Computed values

formula, space group, case, method, closest S-Al contact [Å], S offset from the closest perfect-lattice Ni position (a vacancy) [Å]
Ni2Al3, P-3m1, "S migration by the interstitial mechanism, at rest S takes a site of Ni and pushes that atom out, at the highest saddle for diffusion in three dimensions, S next to 5 Al, host Ni displaced off the lattice sites", r2SCAN, 2.22, 0.82